Calculated properties

DD-RSH-CAM predicts that a substitutional Se impurity at the N site in β-Si₃N₄ (2c site, 3-fold coordinated by silicon, average site–Si distance 1.73 Å) has a nearest-neighbor Se-N distance (charge state +3) of 1.93 angstrom, an off-centre displacement of the Se atom at charge +3 of 0.47 angstrom, a nearest-neighbor Se-Si distance (charge state +2) of 2.25 angstrom, an off-centre displacement of the Se atom at charge +2 of 0.01 angstrom, a nearest-neighbor Se-Si distance (charge state +1) of 2.18 angstrom and an off-centre displacement of the Se atom at charge +1 of 0.02 angstrom.